Computed values

When CdPb3S2SeTe in I4mm, No. 107 (keeping the MgPb3S2SeTe lattice) is calculated with GGA-PBEsol, the density of states within about 0.4 eV of the Fermi level is 0.132 states/eV per atom.
We ran PBEsol+SOC on Fe3Cd in Pm-3n and found that its density of states within about 0.2 eV of the Fermi level is 1.094 states/eV per atom, its largest spin moment on one atom is 2.554 μB and its largest orbital moment on one atom, in size is 0.064 μB.
We ran r²SCAN on Pd3Sn4 in C2/m, No. 12 and found that its volume is 20.7 Å³/atom.
We ran GGA-PBEsol on Al5InN6Zr12 in P-62m, No. 189 and found that its volume is 16.3 Å³/atom.